- Li3VCl6 (C2): Meep, on r2SCAN with the gap of HSE06 wire-grid extinction ratio at 193 nm 8.0 dB, wire-grid transmittance at 193 nm 61 %
- ErNiSn4 (110) surface (Cmmm), no spin: r2SCAN meta-GGA surface energy 0.7 J/m2